Computed values

r²SCAN+rVV10 gives AlSbI5 in C2 (element: Sb) a field gradient Vzz at Sb of -38.55 10²¹ V/m², an asymmetry η of the gradient at Sb of 0.62, a quadrupole coupling of ¹²¹Sb of 506.1 MHz and a frequency of ¹²¹Sb's highest NQR line of 142.5 MHz.
r²SCAN+rVV10 predicts that KZnSb in P6_3/mmc has a field gradient Vzz at Sb of -11.23 10²¹ V/m², an asymmetry η of the gradient at Sb of 0.00 and a frequency of ¹²¹Sb's highest NQR line of 44.25 MHz.
r²SCAN+rVV10 gives CsSb in I4/mmm a field gradient Vzz at Sb of -43.85 10²¹ V/m², an asymmetry η of the gradient at Sb of 0.35 and a frequency of ¹²¹Sb's highest NQR line of 168.77 MHz.
r2SCAN meta-GGA predicts that LaSbO in P4/nmm (element: Sb) has a field gradient Vzz at Sb of -41.71 10²¹ V/m², an asymmetry η of the gradient at Sb of 0.00, a quadrupole coupling of ¹²¹Sb of 547.6 MHz and a frequency of ¹²¹Sb's highest NQR line of 164.3 MHz.
r²SCAN+rVV10 gives ZnSb2 in I41/amd a field gradient Vzz at Sb of -36.03 10²¹ V/m², an asymmetry η of the gradient at Sb of 0.53 and a frequency of ¹²¹Sb's highest NQR line of 135.25 MHz.